Calculated properties

| compound | space group | theory | remark | result |
|---|---|---|---|---|
| NaLaNb2O7 | I-4m2 | r2SCAN + SOC | - | valence-band spin splitting 0.00 meV; conduction-band spin splitting 0.00 meV |
| KTbO2 | R-3m | r2SCAN shifted to the HSE06 gap | 4f levels left out | lowest photon energy with direct absorption coefficient α_dir ≥ 1 μm⁻¹ 5.64 eV; calculated absorption onset relative to the band gap 0.17 eV; lowest photon energy with direct absorption coefficient α_dir ≥ 10 μm⁻¹ 5.74 eV; linear absorption coefficient (direct transitions, 589 nm) 0.00 per μm; theoretical maximum power conversion efficiency of a 0.5 μm thick solar cell from direct absorption 0.0 % |
| BaCuF6 | R-3m | r2SCAN meta-GGA | - | width of the hyperbolic region 0.52 eV; average imaginary part of the interband relative permittivity (800–2500 nm) 0.80 |
| FrPH4 | Cmcm | r2SCAN meta-GGA | - | average QTAIM charge of Fr 0.83 e; average QTAIM charge of P 0.33 e; average QTAIM charge of H -0.29 e |
| La3Ru4Ge4 | I-43m | r2SCAN meta-GGA | - | ε″ (interband, 0.5 eV) 35; ε″ (interband, 0.75 eV) 15; ε″ (interband, 1 eV) 9.1; ε″ (interband, 1.25 eV) 12; ε″ (interband, 1.5 eV) 23; ε″ (interband, 2 eV) 22 |
| Sr3InBi3 | Pnma | r2SCAN+rVV10 | - | density of electronic states at εF 0.011 per eV per atom |
| ordered VI1.5Br1.5 | Pm | r2SCAN+U+rVV10 | - | principal EFG component Vzz at the V site 7.30 ×10²¹ V/m²; η of the EFG at V 0.49; modulus of the vanadium nuclear quadrupole coupling e²Qq/h 9.18 MHz; highest V NQR frequency 1.92 MHz |
| Sc3MgRh2 | P4/mmm | r2SCAN meta-GGA | - | principal EFG component Vzz at the Mg site 0.60 ×10²¹ V/m²; η of the EFG at Mg 0.00; modulus of the magnesium nuclear quadrupole coupling e²Qq/h 2.86 MHz; highest Mg NQR frequency 0.859 MHz; principal EFG component Vzz at the Rh site -1.15 ×10²¹ V/m²; η of the EFG at Rh 0.00 |
| Ti5MnRh4 | P4/mmm | r2SCAN meta-GGA | - | 3d orbital population per Ti atom (occupied states) 2.8; occupied Ti 3d band center relative to the Fermi level -2.57 eV; 3d orbital population per Mn atom (occupied states) 6.0; occupied Mn 3d band center relative to the Fermi level -1.73 eV; 4d orbital population per Rh atom (occupied states) 8.3; occupied Rh 4d band center relative to the Fermi level -3.52 eV |
| Cs2SnF6 | P-3m1 | r2SCAN meta-GGA | - | NN Sn–F separation 1.98 angstrom; NN Cs–F separation 3.12 angstrom |
| Rb3YAc2O6 | C2/m | r2SCAN meta-GGA | - | average electron effective mass 0.47 m_e |
| Sr2CrF6 | P4_2/mnm | r2SCAN+U | - | modulus of the chromium nuclear quadrupole coupling e²Qq/h 36.9 MHz; highest Cr NQR frequency 18.6 MHz |